Within r²SCAN, NbO(AsO4) in Pnma is found to have a mean atomic volume of 16 A^3/atom. Rb2CdSnTe4 in I-42m was studied in r2SCAN+rVV10, where its mean atomic volume equals 36 A^3/atom. Na3Li2AgCl6 in C2/m was studied in r²SCAN, where its mean atomic volume equals 20 A^3/atom. Within r2SCAN+rVV10, RbLi2InCl6 in R-3 is found to have a mean atomic volume of 27 A^3/atom. Within r²SCAN, La6Mg23Ge in Fm-3m is found to have a mean atomic volume of 26 A^3/atom. Rb4RaCl6 in Cmcm was studied in r2SCAN+rVV10, where its mean atomic volume equals 35 A^3/atom. LaPtGe in P-6m2 was studied in r²SCAN, where its mean atomic volume equals 23 A^3/atom. Sc4Ag3Al in P4/mmm was studied in r²SCAN, where its mean atomic volume equals 20 A^3/atom. Ag3ZnGa in C2/m was studied in r²SCAN, where its mean atomic volume equals 17 A^3/atom. KCuCdF6 in Imma was studied in r²SCAN, where its mean atomic volume equals 14 A^3/atom. Within r²SCAN, PdAu2Zn5 in I4/mmm is found to have a mean atomic volume of 15 A^3/atom. Within r²SCAN, Ca2NiIr4Ge3 in P-4m2 is found to have a mean atomic volume of 17 A^3/atom.